Simulation summary

Task: estimate the HSE result for ScSeI in Pmmn.
Answer: computed direct gap Eg^dir 2.39 eV